DFT results

DFT-LDA gives a (100)-oriented slab of AuNiPdTi (~8 Å thick) a density of electronic states g(E) within roughly 0.2 eV on either side of the Fermi level of 0.941 states/eV per atom.

rMS-RPBEl predicts that a (0001) film of Mg4PdAu2 (about 15 Å thick (on the ordered crystal's own axes)) has a density of electronic states g(E) within roughly 0.2 eV on either side of the Fermi level of 0.354 states/eV per atom.

GGA-PBEsol gives the (10-10) surface of ZrTa2 [P63/mmc] (9.6 Å film) a density of electronic states g(E) within roughly 0.2 eV on either side of the Fermi level of 1.300 states/eV per atom.

WC predicts that the orthorhombic PdScY (001) surface [No. 62] (slab thickness = 16.6 Å) has a density of electronic states g(E) within roughly 0.2 eV on either side of the Fermi level of 1.229 states/eV per atom.

r²SCAN gives IrCo7Ni2 [C2/m] a density of electronic states g(E) within roughly 0.2 eV on either side of the Fermi level of 0.978 states/eV per atom, a spin polarization ratio near the Fermi energy of -65.67 % and a largest single-site spin moment (m_max) of 1.985 Bohr magnetons.

GGA-PBEsol predicts that the rhombohedral Al4Cu3 (11-20) surface [No. 160] (slab thickness = 4.1 Å) (remark: doubtful: the cells may differ in a second way, such as a distortion that only some of them made, so their differences needn't come from the stated change) has a density of electronic states g(E) within roughly 0.2 eV on either side of the Fermi level of 0.401 states/eV per atom.

r²SCAN gives a (100)-oriented slab of HfSiTa (about 11 Å thick, orientation given in the ordered crystal's axes, with zirconium in place of the outermost tantalum) a density of electronic states g(E) within roughly 0.2 eV on either side of the Fermi level of 0.691 states/eV per atom.

PBEsol+SOC gives orthorhombic AlCr [No. 74] a density of electronic states g(E) within roughly 0.2 eV on either side of the Fermi level of 0.823 states/eV per atom.

HSE predicts that the (110) surface of Nb5Ru3 [P4/mmm] (9.0 Å film) has a density of electronic states g(E) within roughly 0.2 eV on either side of the Fermi level of 0.623 states/eV per atom.

r²SCAN predicts that the cubic B12U (001) surface [No. 225] (slab thickness = 3.7 Å) has a density of electronic states g(E) within roughly 0.2 eV on either side of the Fermi level of 0.586 states/eV per atom.

HSE predicts that Fe4PtPd2Ni3 [P4mm] has a density of electronic states g(E) within roughly 0.2 eV on either side of the Fermi level of 0.426 states/eV per atom, a spin polarization ratio near the Fermi energy of -45.53 % and a largest single-site spin moment (m_max) of 3.421 Bohr magnetons.

DFT-LDA gives the (110) surface of MoCr [Pm-3m] (12.7 Å film) a density of electronic states g(E) within roughly 0.2 eV on either side of the Fermi level of 0.904 states/eV per atom.

HSE gives the tetragonal As4In5P (100) surface [No. 139] (slab thickness = 7.9 Å) (remark: doubtful) a density of electronic states g(E) within roughly 0.2 eV on either side of the Fermi level of 0.312 states/eV per atom.

HSE03 gives a (010)-oriented slab of Rh2Ti (approximately 12 Å thick, with Ta on the outermost Ti sites) a density of electronic states g(E) within roughly 0.2 eV on either side of the Fermi level of 0.379 states/eV per atom.

GGA-PBEsol gives the orthorhombic Au3CuGa2 (010) surface [No. 59] (slab thickness = 10.7 Å) a density of electronic states g(E) within roughly 0.2 eV on either side of the Fermi level of 0.331 states/eV per atom.

HSE gives the monoclinic NiPS (100) surface [No. 14] (slab thickness = 11.0 Å) a density of electronic states g(E) within roughly 0.2 eV on either side of the Fermi level of 0.503 states/eV per atom.